{"compound": "ordered Al0.125Ga0.875B2", "space_group": "P6/mmm", "method": "PET-OMAD-S (machine-learned potential)", "remark": "doubtful: the cell and its end members may not have kept one structure", "energy of mixing from AlB2 and GaB2 in the P6/mmm structure [meV/atom]": 7.609}
{"compound": "ordered Al0.5Ga0.5B2", "space_group": "Immm", "method": "PET-OMAD-S (machine-learned potential)", "energy of mixing from AlB2 and GaB2 in the P6/mmm structure [meV/atom]": 22.20}